{"formula": "sodium lanthanum ruthenium arsenide (NaLaRu4As4)", "sg": "P4/mmm, No. 123", "xc": "r²SCAN", "theoretical bandgap [eV]": 0.00}
{"formula": "manganese osmium oxide (Mn2Os2O7)", "sg": "I4_122, No. 98", "xc": "HSE06", "theoretical bandgap [eV]": 1.31}
{"formula": "strontium zinc molybdenum nitride (SrZn2MoN4)", "sg": "Pna2_1, No. 33", "xc": "r²SCAN", "theoretical bandgap [eV]": 2.28}
{"formula": "CaCuO2", "sg": "Cmmm", "observed": "CaCuO2 (P4/mmm): band gap 1.5 eV", "xc": "r2SCAN+U", "theoretical bandgap [eV]": 1.37}